Calculations on monoclinic Sc6PdAs2S3 (C2/m, monoclinic) with r²SCAN yield a mean interband ε2 from 800 to 2500 nm of 26.

With r²SCAN, we obtain for tetragonal TaIr2Zn (I4/mmm, tetragonal) a mean interband ε2 from 800 to 2500 nm of 7.6.

Calculations on tetragonal HfPdPtZn (I-4m2, tetragonal) with r²SCAN yield a mean interband ε2 from 800 to 2500 nm of 38.

With r²SCAN, we obtain for orthorhombic NbVIrPt (Pmmm, orthorhombic) a mean interband ε2 from 800 to 2500 nm of 38.